First-principles data

Task: estimate the r2SCAN+rVV10 result for Y5Zn2Te2 (space group Cmcm, no. 63).
Answer: electrons per atom (filled shells, Te 5p) 4.5 and band centre from the Fermi level (filled shells, Te 5p) -4.21 eV

Q: What does DFT-r2SCAN give for YNiC (space group P42/mmc)?
A: The mean Bader basin volume (Y) is 14.4 Å³, the mean Bader basin volume (Ni) is 17.0 Å³ and the mean Bader basin volume (C) is 13.9 Å³.

Task: estimate the DFT-r2SCAN result for Sr2LaY (space group P4mm, no. 99).
Answer: net moment 0.2 μB per atom

Q: What does r2SCAN+rVV10 give for C7H7IO2 (space group P2_1, no. 4)?
A: The mean Bader basin volume (C) is 8.5 Å³, the mean Bader basin volume (H) is 6.6 Å³, the mean Bader basin volume (O) is 17.2 Å³ and the mean Bader basin volume (I) is 42.8 Å³.